Calculated properties

Within r2SCAN+U+rVV10, VO(OH)2 (C2/c) is found to have an E_form of -1.8 eV atom⁻¹.

Within r²SCAN, Pd6RhDy (#225) is found to have an atomic volume of 16 Å³/atom.

Within an optimally tuned hybrid (PBE-based, with a spin-orbit correction), AuLiCs2S2 (#66) is found to have an excess of the minimum direct energy gap over E_g as predicted by the optimally tuned hybrid of 0.42 eV.

Nb3SnS6 (#164) was studied in r²SCAN, where its density equals 4.70 g/cc, its decomposition energy ΔE_d (compound minus competing phases) equals 75 meV atom⁻¹, its atomisation energy per atom equals 5.13 eV atom⁻¹ and its density of states at the Fermi level equals 0.54 per eV per atom. In experiments on Nb3SnS6 (hexagonal, Sn-intercalated NbS2), the density is 4.707 g/cm³ (calculated from X-ray cell).